DFT results

With r2SCAN with spin–orbit coupling + Boltzmann transport with a constant mean free path, we obtain for Ta5As4 (I4/m) (structure optimized with r2SCAN) (remark: not checked against measurements) a transverse orbital magnetoresistance Δρ/ρ (averaged over three axes, with field times mean free path at 100 T nm) of 2.2 %, a transverse orbital magnetoresistance Δρ/ρ (averaged over three axes, with field times mean free path at 1000 T nm) of 56 %, a longitudinal orbital magnetoresistance Δρ/ρ (averaged over three axes, with field times mean free path at 100 T nm) of 1.4 % and a longitudinal orbital magnetoresistance Δρ/ρ (averaged over three axes, with field times mean free path at 1000 T nm) of 35 %.
With PBEsol + Boltzmann transport with a constant mean free path, we obtain for LuRh3C (Pm-3m) (structure optimized with r2SCAN) (remark: not checked against measurements) a transverse orbital magnetoresistance Δρ/ρ (averaged over three axes, with field times mean free path at 100 T nm) of 1.6 %, a transverse orbital magnetoresistance Δρ/ρ (averaged over three axes, with field times mean free path at 1000 T nm) of 75 %, a longitudinal orbital magnetoresistance Δρ/ρ (averaged over three axes, with field times mean free path at 100 T nm) of 0.26 % and a longitudinal orbital magnetoresistance Δρ/ρ (averaged over three axes, with field times mean free path at 1000 T nm) of 2.6 %.
Calculations on B2 MgAg (structure optimized with r2SCAN) with r2SCAN + Boltzmann transport with a constant mean free path (remark: not checked against measurements) yield a transverse orbital magnetoresistance Δρ/ρ (averaged over three axes, with field times mean free path at 100 T nm) of 0.44 %, a transverse orbital magnetoresistance Δρ/ρ (averaged over three axes, with field times mean free path at 1000 T nm) of 16 %, a longitudinal orbital magnetoresistance Δρ/ρ (averaged over three axes, with field times mean free path at 100 T nm) of 0.18 % and a longitudinal orbital magnetoresistance Δρ/ρ (averaged over three axes, with field times mean free path at 1000 T nm) of 6.5 %.
With HSE06 + Boltzmann transport with a constant mean free path, we obtain for dihafnium silicide (I4/mcm) (structure optimized with r2SCAN) (remark: not checked against measurements) a transverse orbital magnetoresistance Δρ/ρ (averaged over three axes, with field times mean free path at 100 T nm) of 2.7 %, a transverse orbital magnetoresistance Δρ/ρ (averaged over three axes, with field times mean free path at 1000 T nm) of 66 %, a longitudinal orbital magnetoresistance Δρ/ρ (averaged over three axes, with field times mean free path at 100 T nm) of 1.1 % and a longitudinal orbital magnetoresistance Δρ/ρ (averaged over three axes, with field times mean free path at 1000 T nm) of 17 %.
With r2SCAN + Boltzmann transport with a constant mean free path, we obtain for RhSb (Pnma) (r2SCAN structure, axes b < a < c) (remark: not checked against measurements) a transverse orbital magnetoresistance Δρ/ρ (averaged over three axes, with field times mean free path at 100 T nm) of 1.3 %, a transverse orbital magnetoresistance Δρ/ρ (averaged over three axes, with field times mean free path at 1000 T nm) of 39 %, a longitudinal orbital magnetoresistance Δρ/ρ (averaged over three axes, with field times mean free path at 100 T nm) of 0.58 % and a longitudinal orbital magnetoresistance Δρ/ρ (averaged over three axes, with field times mean free path at 1000 T nm) of 11 %.
With LAK + Boltzmann transport with a constant mean free path, we obtain for PbPt2O4 (P-1) (r²SCAN geometry, a < b < c setting) (remark: not checked against measurements) a transverse orbital magnetoresistance Δρ/ρ (averaged over three axes, with field times mean free path at 100 T nm) of 1.8 %, a transverse orbital magnetoresistance Δρ/ρ (averaged over three axes, with field times mean free path at 1000 T nm) of 43 %, a longitudinal orbital magnetoresistance Δρ/ρ (averaged over three axes, with field times mean free path at 100 T nm) of 0.79 % and a longitudinal orbital magnetoresistance Δρ/ρ (averaged over three axes, with field times mean free path at 1000 T nm) of 19 %.
With PBEsol + Boltzmann transport with a constant mean free path, we obtain for V3GeC (Cmcm) (after r2SCAN structural relaxation, unit cell with a < c < b) (remark: not checked against measurements) a transverse orbital magnetoresistance Δρ/ρ (averaged over three axes, with field times mean free path at 100 T nm) of 2.4 %, a transverse orbital magnetoresistance Δρ/ρ (averaged over three axes, with field times mean free path at 1000 T nm) of 51 %, a longitudinal orbital magnetoresistance Δρ/ρ (averaged over three axes, with field times mean free path at 100 T nm) of 0.97 % and a longitudinal orbital magnetoresistance Δρ/ρ (averaged over three axes, with field times mean free path at 1000 T nm) of 17 %.
Calculations on MoNi4 (I4/m) (r2SCAN structure) with r2SCAN with spin–orbit coupling + Boltzmann transport with a constant mean free path (remark: not checked against measurements) yield a transverse orbital magnetoresistance Δρ/ρ (averaged over three axes, with field times mean free path at 100 T nm) of 1.0 %, a transverse orbital magnetoresistance Δρ/ρ (averaged over three axes, with field times mean free path at 1000 T nm) of 32 %, a longitudinal orbital magnetoresistance Δρ/ρ (averaged over three axes, with field times mean free path at 100 T nm) of 0.58 % and a longitudinal orbital magnetoresistance Δρ/ρ (averaged over three axes, with field times mean free path at 1000 T nm) of 22 %.